First-principles data

* SiC, freestanding sheet: HISS calculated max. energy gap near EF 3.742 eV, calculated gap between the highest occupied and lowest unoccupied levels 3.742 eV
* MgPdF6 [R-3], Be substituting for Mg, 1 in 4: r2SCANh calculated max. energy gap near EF 3.322 eV, calculated gap between the highest occupied and lowest unoccupied levels 3.322 eV
* rhombohedral ordered GeS0.5Se0.25Te0.25 [No. 160], neutral antisite Se on the Te sublattice (Se_Te), simulation box of 32 atoms: GW (G₀W₀@r2SCAN) calculated max. energy gap near EF 0.430 eV, calculated gap between the highest occupied and lowest unoccupied levels 0.430 eV
* monoclinic Pb7STe6 [No. 12], neutral interstitial S (S_i), simulation box of 42 atoms: HSE06 calculated max. energy gap near EF 1.040 eV, calculated gap between the highest occupied and lowest unoccupied levels 1.040 eV
* BaMnCO3F2 [P63/m], neutral Mn vacancy, 48-atom cell: PBE0 (remark: doubtful) calculated max. energy gap near EF 1.219 eV
* triclinic Pb7S4Se3 [No. 1], Te at the Se position (Te_Se) (site 2 of 3), substitution level 1/6: HSEsol calculated max. energy gap near EF 0.507 eV, calculated gap between the highest occupied and lowest unoccupied levels 0.507 eV
* monoclinic Ga4B3As7 [No. 8]: LDA calculated max. energy gap near EF 0.231 eV, calculated gap between the highest occupied and lowest unoccupied levels 0.231 eV
* monoclinic ordered Sc0.25Ga0.25Al0.25In0.25N [No. 6]: HISS calculated max. energy gap near EF 3.805 eV, calculated gap between the highest occupied and lowest unoccupied levels 3.805 eV
* tetragonal Tl2SeI4 [No. 139], neutral Tl vacancy (V_Tl), simulation box of 28 atoms: GGA-PBEsol calculated max. energy gap near EF 1.052 eV, calculated gap between the highest occupied and lowest unoccupied levels 0.000 eV
* Sr2TlSbO6 [R-3]: HISS calculated max. energy gap near EF 3.036 eV, calculated gap between the highest occupied and lowest unoccupied levels 3.036 eV
* ScSb5Se6Te3, freestanding sheet: r2SCAN+rVV10 calculated max. energy gap near EF 1.072 eV, calculated gap between the highest occupied and lowest unoccupied levels 1.072 eV
* Sc3VO7 [C2221]: HSE06 calculated max. energy gap near EF 2.906 eV, calculated gap between the highest occupied and lowest unoccupied levels 2.906 eV
* tetragonal Bi2Ca4O [No. 139], Se at the O position (Se_O), substitution level 1/5: r²SCAN calculated max. energy gap near EF 1.226 eV, calculated gap between the highest occupied and lowest unoccupied levels 1.226 eV
* trigonal GaNiTlF6 [No. 149], neutral F vacancy (V_F), simulation box of 27 atoms: GGA-PBEsol (remark: doubtful) calculated max. energy gap near EF 0.795 eV
* monoclinic NiPt4Ti5Ge5 [No. 8], neutral antisite Ni on the Ge sublattice (Ni_Ge) (site 1 of 5), simulation box of 45 atoms: HSE06 calculated max. energy gap near EF 0.731 eV, calculated gap between the highest occupied and lowest unoccupied levels 0.000 eV
* monoclinic ordered In0.625Ga0.375Te0.5Se0.5 [No. 8]: HSE06+D3(BJ) calculated max. energy gap near EF 0.921 eV, calculated gap between the highest occupied and lowest unoccupied levels 0.921 eV
* monoclinic Sn3HfO8 [No. 8]: SG4 calculated max. energy gap near EF 2.421 eV, calculated gap between the highest occupied and lowest unoccupied levels 2.421 eV
* β-PbO [No. 57]: DD-RSH-CAM calculated max. energy gap near EF 3.369 eV, calculated gap between the highest occupied and lowest unoccupied levels 3.369 eV [experiment: band gap = 2.8 eV (massicot)]
* rhombohedral Cd5MgS6 [No. 146], neutral interstitial Cd (Cd_i), simulation box of 24 atoms: HSE06 calculated max. energy gap near EF 1.647 eV, calculated gap between the highest occupied and lowest unoccupied levels 1.647 eV
* orthorhombic ordered Cd0.75Zn0.25S0.5Se0.5 [No. 38], neutral Cd vacancy (V_Cd) (next to 4 S and 2 Se), simulation box of 32 atoms: HSE06 (remark: doubtful: the moment doesn't fit the electron count, so bands are partly filled on this k-mesh) calculated max. energy gap near EF 0.374 eV, calculated gap between the highest occupied and lowest unoccupied levels 0.000 eV, net spin magnetisation per cell 1.749 μB, largest single-site spin moment (m_max) 0.308 μB
* Zn2In3AlO8 [R-3m]: HISS calculated max. energy gap near EF 4.345 eV, calculated gap between the highest occupied and lowest unoccupied levels 4.345 eV
* rutile GeO2 [P42/mnm], Au substituting for Ge, 1 in 16: GGA-PBEsol (remark: doubtful) calculated max. energy gap near EF 0.843 eV [experiment: undoped GeO2 (rutile, P42/mnm): band gap = 4.6 eV]
* monoclinic RuLi3O4 [No. 13], F at the O position (F_O) (next to 5 Li and 1 Ru), substitution level 1/16: r2SCAN+D3(BJ) calculated max. energy gap near EF 0.551 eV, calculated gap between the highest occupied and lowest unoccupied levels 0.551 eV
* monoclinic Ba5B4O10F2 [No. 15], Be at the B position (Be_B) (site 2 of 2), substitution level 1/8: HSE06 calculated max. energy gap near EF 3.369 eV, calculated gap between the highest occupied and lowest unoccupied levels 2.916 eV, net spin magnetisation per cell 1 μB, largest single-site spin moment (m_max) 0.439 μB
* monoclinic SbS2 [No. 12], Te at the S position (Te_S) (site 1 of 4), Te doping level: 4.17%: HSE06+D3 calculated max. energy gap near EF 1.704 eV, calculated gap between the highest occupied and lowest unoccupied levels 1.704 eV
* rhombohedral HfSr4O6 [No. 167], neutral interstitial H atom (H_i), simulation box of 44 atoms: SOGGA11 calculated max. energy gap near EF 4.100 eV, calculated gap between the highest occupied and lowest unoccupied levels 0.000 eV
* orthorhombic LaBaNO [No. 26], neutral interstitial F atom (F_i), simulation box of 32 atoms: r2SCAN+D4 (remark: doubtful) calculated max. energy gap near EF 1.542 eV
* monoclinic Al2Se5 [No. 12], neutral Al vacancy (V_Al), simulation box of 42 atoms: HSE06+D3(BJ) (remark: doubtful: the moment doesn't fit the electron count, so bands are partly filled on this k-mesh) calculated max. energy gap near EF 1.630 eV, calculated gap between the highest occupied and lowest unoccupied levels 0.000 eV, net spin magnetisation per cell 0.500 μB, largest single-site spin moment (m_max) 0.082 μB
* gahnite (Al2ZnO4): M08-HX calculated max. energy gap near EF 9.501 eV, calculated gap between the highest occupied and lowest unoccupied levels 9.501 eV
* tetragonal MoOBr4 [No. 79], N at the O position (N_O), substitution level 1/5: r2SCAN+rVV10 calculated max. energy gap near EF 0.760 eV, calculated gap between the highest occupied and lowest unoccupied levels 0.000 eV
* delta-TaNO, neutral O vacancy (V_O), simulation box of 30 atoms: HSE12s calculated max. energy gap near EF 2.046 eV, calculated gap between the highest occupied and lowest unoccupied levels 0.745 eV [experiment: TaNO (phase not stated): band gap = 2.4 eV (n-type)]
* SnGe6S3Te4 [Cm]: r²SCAN calculated max. energy gap near EF 0.266 eV, calculated gap between the highest occupied and lowest unoccupied levels 0.266 eV